BaCaCu2Ag2 (P-3m1) by DFT (LDA) => formation energy -0.10 eV per atom
Cd7S3Te4 (Imm2) by r2SCAN+rVV10 (remark: doubtful: it includes the strain energy of another functional's geometry) => formation energy -0.62 eV per atom
Cs3TaS2Se2 (Fmm2) by DFT-PBEsol => volume 37.6 Å³ per atom
Ti4Al (I4/m), constrained to the Zr4Al lattice by DFT (r2SCAN) => magnetic moment 0.43 μB per atom
SrPbNb2O8 (C2/m) by DFT (r2SCAN) => volume 17.0 Å³ per atom
PbSi4C2Ge3 (Imm2) by MACE-MPA-0 (machine-learned potential) => formation energy 0.26 eV per atom
Ga2NAs (R3m), pressure: 3 GPa by SCAN => density of states within about 0.2 eV of the Fermi level 0.110 states/eV per atom
LaY2InN (P4/mmm) by hybrid DFT (HSE06) (remark: doubtful: it includes the strain energy of another functional's geometry) => energy of mixing from La3InN and Y3InN in the Pm-3m structure 38.16 meV/atom
SrCaAuBi (F-43m) by MACE-MPA-0 (machine-learned potential) => shear modulus (Hill average) 16.29 GPa, Young's modulus (Hill average) 42.30 GPa, elastic constant C11 69.01 GPa, elastic constant C12 17.88 GPa, elastic constant C44 11.96 GPa, Poisson's ratio (Hill average) 0.298
MgAl2Se4 (I-42m) by DFT-PBEsol => formation energy -0.93 eV per atom
MgHg3Se4 (P-43m) by PET-OMAD-S (machine-learned potential) => formation energy -0.44 eV per atom
Ba2RuH6 (Fm-3m) by GW (G0W0@PBE) => computed smallest direct gap 3.273 eV